First-principles data

Compound & Space group & System & Method & Remark & Result \\
\hline
monoclinic ZrO2 & P21/c & Ag on Zr's site, net spin 1 μB at charge +2 and 0 μB at charge +1, in a metastable form at charge +1 & DD-r²SCAN & the same atoms are lower as another defect & ΔQ (+2/+1) 2.43 amu^½ Å; ΔR_max between charge states +2 and +1 0.13 Å \\
ordered Hf0.5Zr0.5O2 & Pc, #7 & La_Zr, net spin 2 μB at charge +1 and 1 μB at charge 0 & HSE & the same atoms are lower as another defect & ΔQ (+1/0) 2.97 amu^½ Å; ΔR_max between charge states +1 and 0 0.23 Å \\
gallium(III) phosphide (GaP) & - & Cl_P, net spin 0 μB at charge +2 and 1 μB at charge +1 & r²SCAN & one charge is never the lowest (negative U) & ΔQ (+2/+1) 0.67 amu^½ Å; ΔR_max between charge states +2 and +1 0.03 Å \\
zinc(II) oxide (ZnO) & - & Cu_Zn-V_O, net spin 0 μB at charge +1 and 1 μB at charge 0 & HISS & one charge is never the lowest (negative U) & ΔQ (+1/0) 10.69 amu^½ Å; ΔR_max between charge states +1 and 0 0.75 Å \\
α-quartz silicon dioxide & P3_221, #154 & Tc_Si, net spin 2 μB at charge +1 and 1 μB at charge 0 & HSE & the spin is unsure & ΔQ (+1/0) 2.78 amu^½ Å; ΔR_max between charge states +1 and 0 0.32 Å \\
aluminium nitride (AlN) & - & Si_Al-V_Al, net spin 2 μB at charge +2 and 3 μB at charge +1, in a metastable form at charge +2 & r²SCAN & may be a broken-symmetry spin state; the spin is unsure; the pair isn't bound at some charges; one charge would lose its carrier to a band & ΔQ (+2/+1) 1.03 amu^½ Å; ΔR_max between charge states +2 and +1 0.12 Å \\
gallium(III) nitride (GaN) & - & Ta_i, net spin 1 μB at charge +4 and 0 μB at charge +3, in a metastable form at charge +4 & HISS & the same atoms are lower as another defect; an unsure charge correction & ΔQ (+4/+3) 2.62 amu^½ Å; ΔR_max between charge states +4 and +3 0.14 Å \\
oxygen interstitial (O_i) in the vicinity of the Al2O3–4H-SiC(0001) interface & - & 0.4 Å into the amorphous Al2O3 from interface 2, the C face, (000-1), of 4H-SiC against Al2O3, bonded to 3 Si at charge +2, bonded to 2 Al + 1 C at charge -2 & HSE & one site in one model; includes a wider rearrangement of the stack; the defect moves or rebonds away from this site; its depth differs with its charge; this method missed its lab check; includes rebonding & ΔQ (+2/-2) 21.6 amu^½ Å \\